Simulation summary

| Compound | Space group | System | Functional | Remark | Result |
|---|---|---|---|---|---|
| transition state in the aqueous oxidation of the Ge-H bond of GeH(GeH3)2-H (a cluster model of germanium) by H2SO5 | - | 3 further explicit waters, etchant at 1 mol/L, its parts already together, one-step oxidation; at this point: Ge-O forms, H-O forms, Ge-H breaks and O-O breaks | ωB97M-V/SMD//B3LYP-D4 | probably too high, as this functional overestimates saddles with a long O-O bond | Wiberg bond order between the central Ge and the leaving H 0.71; IAO net charge q(Ge) of the central atom 0.19 e; q_IAO(leaving H) 0.00 e; Wiberg bond index of the forming Ge–O bond 0.10 |
| the reaction AlH(dmap)* → AlH* + dmap* on Al/Ni-terminated NiAl(110) | - | dmap: 1-dimethylamino-2-propoxide | r2SCAN+rVV10//rev-vdW-DF2 | this method puts whole depositions too far uphill | surface reaction energy ΔE, each adsorbate in its own cell 0.93 eV |
| Ag_Li point defect in R3c LiNbO₃, located at the 180° domain wall with wall plane (112̄0) | - | on the Y wall with the defect in charge state 0 at (0.25, 0.25, 0.25) of the paraelectric parent's rhombohedral cell, one defect every 82 Å² of wall | r2SCAN on r2SCAN+rVV10 geometries | not checked against measurements | trapping energy of the defect at the domain wall, positive if attractive 0.101 eV; absolute difference in defect energy between the two domains 0.001 eV |
| an adlayer of BH on Rh(111) | - | 1.01 nm² cell | optB88-vdW//rev-vdW-DF2 | - | mean reaction energy per adsorbate for forming the adlayer from BH₃(g) and H₂(g), at 1.0 nm⁻² -1.84 eV; mean reaction energy per adsorbate for forming the adlayer from BH₃(g) and H₂(g), at 4.0 nm⁻² -1.85 eV; mean reaction energy per adsorbate for forming the adlayer from BH₃(g) and H₂(g), at 6.0 nm⁻² -1.84 eV; mean reaction energy per adsorbate for forming the adlayer from BH₃(g) and H₂(g), at 7.9 nm⁻² -1.84 eV; mean reaction energy per adsorbate for forming the adlayer from BH₃(g) and H₂(g), at 9.9 nm⁻² -1.84 eV; mean reaction energy per adsorbate for forming the adlayer from BH₃(g) and H₂(g), at 11.9 nm⁻² -1.83 eV |
| reaction CH₃CF₂CH₃(g) + e⁻ → CH₃CFCH₃⁻(g) + F(g) | - | parent molecule: 2,2-difluoropropane | r2SCAN-D4//ωB97X-D3(BJ) | not checked against measurements | thermodynamic threshold energy at 0 K 5.06 eV |
| InGaZnO₄ (amorphous, low density, 5.24 g/cm³) | - | O atom (bonded to 1 In and 2 Ga; to 2 In and 2 Ga without the defect; 2.86 Å from the defect) at an O vacancy holding two H (charge 0; as two H on metals; the missing O was bonded to 2 In and 2 Zn; nearest metals Zn at 2.1 Å, In at 2.2 Å, Zn at 2.6 Å, In at 3.2 Å and Ga at 3.4 Å) | HSE06 on r2SCAN geometries | such values missed their lab check; a learned potential made the glass; includes a lasting rearrangement of the glass; the sign means little, as η is near 1 | ¹⁷O quadrupolar coupling constant C_Q 2.96 MHz |
| missing Si atom close to the Si₃N₄/Si(001) heterointerface | - | d = 2.5 Å into Si from interface 2, 4 bonded Si neighbours | HSE06 hybrid DFT | one site in one model | net spin magnetic moment in charge state 0 0.00 μ_B; shortest Si-Si distance across the vacancy in charge state 0 2.51 Å |
| HfAl₂O₅ (amorphous) | - | reaction Al-O + H2O → Al-OH + H-O of one molecule with one Al-O bond, at one 1.77 Å bond picked as typical, with the attacked Al bonded to 4 O, and the leaving O to 2 Al and 1 Hf at angles of 113° and 142° to the bond, with the molecule beside it, before it reacts | r2SCAN+rVV10 | a learned potential made the glass; other bonds change too | Al(attacked)–O(leaving) distance 1.74 Å; Al–O distance (attacked atom to the molecule's O) 2.65 Å; interatomic distance between the reacting molecule's O and the migrating H 0.98 Å; separation between the departing oxygen and the hydrogen being transferred 3.05 Å |
| adsorbed SF₄ on the Si₀.₅Ge₀.₅(100)-2×1 surface with singly H-terminated dimers (one H per dimer atom) | - | coverage 0.82 per nm², reacted: split into SF3 (on Ge) and F (on Si), 1 S-F bond opened | ωB97M-V//r2SCAN+rVV10 | not checked against measurements; one random arrangement of the alloy; other products may be lower | reactive adsorption energy relative to the gas-phase molecule (negative = exothermic) -1.87 eV |
| gaseous Mo(CF3)F5 | - | name: pentafluoro(trifluoromethyl)molybdenum | ωB97X-D3(BJ) | - | ZPE 0.744 eV |
| ferroelectric LiTaO3 | R3c | In on Li's site | DD-RSH-CAM | - | E(+2/0) - E_VBM 5.92 eV; E_CBM - E(+2/0) 0.70 eV |
| additional O atom in a-Ta₄N₅ | - | in one cell, at the highest saddle of the easiest endless path, with nearby atoms Ta 1.96, Ta 2.05, Ta 2.11, N 2.15 Å away, without zero-point energy | r2SCAN meta-GGA | not checked against measurements; a most stable site has a host atom moved to another place, and a lower one may have been missed; for H in metallic glasses such barriers are mostly above the measured ones; a learned potential made the glass | Ea,diff 3.25 eV |
| Te_S in free-standing monolayer 1T-PtS₂ | - | - | r2SCAN+rVV10 | such values missed their lab check | E(+1/0) - E_VBM -0.29 eV; E_CBM - E(+1/0) 2.35 eV; ε(+1/0) − E_vac -6.97 eV; E(0/-1) - E_VBM 2.38 eV; E_CBM - E(0/-1) -0.32 eV; ε(0/-1) − E_vac -4.30 eV |
| the reaction Sc(CH3)I2* + H* → ScI2* + CH4* on Al/Sc-terminated Al3Sc(111) | - | - | rev-vdW-DF2 | this method missed its lab check; the saddle is only one stage's, and another may be higher; DFT didn't follow the whole path | activation barrier from reactants adsorbed at infinite separation 0.82 eV |
| nitrogen substituting for oxygen in amorphous indium zinc oxide with In:Zn = 5:1 | - | O site, d(O–In) = 2.08, 2.13, 2.17, 2.27 Å in the pristine structure | HSE06 (relaxed in HSE06) | a learned potential made the glass; not checked against measurements, and a related check on crystals missed; one site in one model | effective electron–electron correlation energy U -0.35 eV |
| hydroxylated monoclinic HfO2(-111), with 2.3 terminal OH and 2.3 bridging OH per nm² | - | reaction O-H* + Ta(NMe2)5 → O-Ta(NMe2)4* + HNMe2 (first ligand exchange), 1.31 nm² cell | ωB97M-V//r2SCAN+rVV10 | r2SCAN+rVV10 missed its lab check on barriers; a barrierless path may exist | Ea from the adsorbed state 0.13 eV; transition state energy with respect to the isolated reactants -1.48 eV; reverse reaction barrier relative to the adsorbed product state 0.64 eV; energetic span δE, max(Ej − Ei) with state j after state i, desorption included 0.92 eV |